[GGA-PBEsol] CaAuAs, film, in (11-20) orientation,, around 11 Å in thickness, indices relative to the ordered structure's axes, outermost As exchanged for Sb: DOS within ~0.2 eV of EF = 0.291 states/eV per atom
[r2SCAN+D3(BJ)] InGa3Se4 (P6_3mc), gallium-site cadmium (site 3 of 3), on 1 of 18 sublattice sites: unit cell dimension a = 3.842 Å, unit-cell edge length c = 32.28 Å, average nearest-neighbor distance at the 4-coordinate dopant site = 2.607 Å, relative change in volume per atom = 0.230 %
[GW (G0W0 from r2SCAN)] PbB2Se4(100) surface (I422), 7.4 Å thick film: calculated lowest direct band-gap energy E_dir = 2.878 eV
[GGA-PBEsol] Mg2Pb2TeSSe2 (P-1): electron effective mass = 0.33 m_0
[HISS] Sb6S2Se2Te5 (C2/m), two-dimensional structure, 2-layer stack: calculated lowest direct band-gap energy E_dir = 1.002 eV
[HSE12s] anticotunnite lithium oxide(010) surface, 6.2 Å thick film: ionization potential (IP) = 4.94 eV
[SOGGA] RhCo4Ga5 (P4/mmm), neutral Rh vacancy, 40-atom cell: DOS within ~0.4 eV of EF = 0.560 states/eV per atom, spin polarization near the Fermi level = 8.59 %, net spin magnetization integrated over the cell = 3.494 μ_B, maximum spin magnetic moment on a single atom = 0.411 μ_B
[SCAN+rVV10] BaGe7As3P9 (P1) (remark: doubtful: it includes the strain energy of another functional's geometry): formation enthalpy = -0.20 eV/atom
[r²SCAN] NaMoO3F(010) surface (P2_1/m), 3.7 Å thick film: average nearest-neighbor distance = 1.866 Å, slab thickness between the outermost nuclei = 5.285 Å, shortest interatomic distance = 1.689 Å
[HSE] SrCuMnGe2(100) surface (I-4m2), 8.4 Å thick film: calculated band-gap energy = 0.00 eV
[SOGGA] Zr3GaN2 (P63/mmc), As substituting for N, 1 in 12: DOS within ~0.4 eV of EF = 0.416 states/eV per atom
[HSE] MoRh2Co (I4/mmm): calculated band-gap energy = 0.00 eV